DFT results

double perovskite Ca2ScSbO6, (010) facet, 5.6 Å thick
functional: DFT-LDA
remark: doubtful: it includes the strain energy of another functional's geometry
surface energy: 1.57 J/m²

TiNbFe4 [P-3m1], (10-10) facet, 8.1 Å thick
functional: r2SCAN meta-GGA
remark: doubtful: it includes the strain energy of another functional's geometry
surface energy: 2.51 J/m²

Li3As (lithium arsenide) [P63/mmc], (0001) facet, 3.9 Å thick
functional: PET-MAD-S 1.6+D3(BJ) (machine-learned potential)
surface energy: 0.66 J/m²

Ag2CuZn3 [Cmmm], (010) facet, 6.3 Å thick
functional: r2SCAN meta-GGA
surface energy: 1.21 J/m²

Au2Bi3 [P63/mmc], (0001) facet, 13.3 Å thick
functional: HSE06 hybrid DFT
remark: doubtful: it includes the strain energy of another functional's geometry
surface energy: 0.51 J/m²

Ni2CuIn [I-4m2], (100) surface, 3.7 Å film
functional: HSE06 hybrid DFT
remark: doubtful: it includes the strain energy of another functional's geometry
surface energy: 1.42 J/m²

VW3 [Fm-3m], (110) surface, 8.8 Å film
functional: MACE-MPA-0 (machine-learned potential)
surface energy: 3.24 J/m²

ScNiCu [I4mm], (110) facet, 11.3 Å thick
functional: PET-OMat-S (machine-learned potential)
surface energy: 1.22 J/m²